DFT results

Sr2ClF3 (Pn-3m)
functional: LDA
volume: 18 Å³ per atom

ScC2 (P6/mmm)
functional: PBEsol
volume: 8 Å³ per atom